Computed values

Co$_{3}$IrSb$_{12}$ (space group R$\bar{3}$) was studied in r2SCAN shifted to the HSE06 gap, where its RI at 589 nm (polarization ⊥ c) equals 5.72 and its refractive index along the c axis at 589 nm equals 5.87.

Within r2SCAN+U, Rb$_{2}$CaNpO$_{4}$ (space group P2/m) is found to have a Np-projected spin moment magnitude from a calculation with spin-orbit coupling of 2.45 μ_B and a spin contribution to the total magnetic moment with SOC of 2.87 μB per formula unit.

MgWPt$_{6}$ (space group Fm$\bar{3}$m) was studied in r²SCAN, where its Drude plasma energy ħΩ_p equals 3.94 eV, its RMS Fermi velocity equals 3.72 ×10⁵ m/s and its product of electrical resistivity ρ and carrier mean free path λ equals 14.5 ×10⁻¹⁶ Ω m².

Within r²SCAN, ScNi$_{2}$Ga (space group Fm$\bar{3}$m) is found to have an unscreened Drude ħω_p of 5.38 eV, a position of the lowest plasmon resonance of 14.81 eV, a solar absorptance α$_{s}$ (opaque) of 42 %, a visible light transmittance of a 10 nm film of 30 % and an avg. Im ε$_{inter}$ for λ from 800 to 2500 nm of 24.

Within r²SCAN, V$_{4}$GaC$_{2}$S (space group P$\bar{6}$m2) is found to have a DOS(E$_{F}$) of 0.65 per eV per atom.

AgFeGe$_{2}$O$_{6}$ (space group C2/c) was studied in r2SCAN+U, where its electric field gradient V$_{zz}$ at Ag equals 7.21 ×10²¹ V/m², its asymmetry parameter of the electric field gradient at Ag equals 0.81, its electric field gradient V$_{zz}$ at Fe equals -2.15 ×10²¹ V/m², its asymmetry parameter of the electric field gradient at Fe equals 0.50, its electric field gradient V$_{zz}$ at Ge equals -6.68 ×10²¹ V/m² and its asymmetry parameter of the electric field gradient at Ge equals 0.44.

Within r2SCAN+SOC, CrCoSi (space group Pnma) is found to have a magnetocrystalline anisotropy coefficient of 0.045 MJ/m³ and a magnetocrystalline anisotropy energy of 0.010 meV per magnetic atom.

SrAg2MgF6 (space group P21/c) was studied in r²SCAN, where its volume per atom equals 14.3 Å^3/atom.